DFT results

Formula & Symmetry & Case & Theory & Remark & Result \\
\hline
NbC & Fm-3m & slip by 1/2[1-10] on (111) & RPBE on r2SCAN geometries & not checked against measurements & γ_us (normal and lateral relaxation) 1477 mJ/m² \\
cleavage of chlorine from surface-bound RuCl2(CO)3, with RuCl(CO)3 and Cl both staying adsorbed, on RuAl(100) terminated by aluminum & - & - & harmonic transition-state theory on RPBE//rev-vdW-DF2 & it probably has a faster way to split; no saddle, as the path falls straight to the products & log10(k_f/s⁻¹) at 200 °C 10.3; log10(k_f/s⁻¹) at 300 °C 10.7; log10(k_f/s⁻¹) at 400 °C 11.0; common logarithm of the rate constant of the back reaction in s⁻¹ per site, at 300 °C and unit coverages 6.2; log10 of the reactive uptake coefficient per gas-surface collision at T = 300 °C 0.0 \\
gaseous GaMe2(SH) & - & name: dimethyl(sulfanyl)gallium & ωB97X-D3(BJ) & - & net Hirshfeld charge on the Ga atom 0.48 e; Hirshfeld charge on each CH3 ligand -0.15 e; SH group Hirshfeld charge -0.18 e \\
interstitial H near the interface of HfO2 on In-terminated InP(001) & - & 0.1 Å into the amorphous HfO2 from interface 2, the lower cation-terminated (001) face of InP against HfO2, bonded to 1 O at charge +1, bonded to 1 O at charge -1 & TASK & one site in one model; one charge is only metastable; the H stays a proton, with its electrons on the stack's own atoms; the same calculation in HSE06 missed its lab check & thermodynamic charge transition level ε(+1/0) referenced to the InP valence band maximum 1.87 eV \\